First-principles data

r2SCAN+rVV10 predicts that NiCo5Te12 (space group C2/m) has a mean Bader basin volume V_Bader of Ni of 12.2 Å^3, a mean Bader basin volume V_Bader of Co of 12.0 Å^3 and a mean Bader basin volume V_Bader of Te of 28.6 Å^3.